Computed values

trigonal Fe₇Ni₂ in No. 164 by r2SCAN meta-GGA → atomic volume 11.6 Å3/atom
ScPt2In2 in P-3m1, (11-20) surface by r2SCAN+rVV10 → WF 4.18 eV